1. ferroelectric LiNbO3 (space group R3c), Sc on Nb's site: DFT-r2SCAN (remark: this charge state isn't settled) distance from the Sc atom to its nearest neighbour, O (charge +4) 1.93 Å, displacement of the Sc atom from the lattice site (charge +4) 0.47 Å, distance from the Sc atom to its nearest neighbour, O (charge +2) 1.97 Å, displacement of the Sc atom from the lattice site (charge +2) 0.28 Å, distance from the Sc atom to its nearest neighbour, O (charge +1) 1.96 Å, displacement of the Sc atom from the lattice site (charge +1) 0.57 Å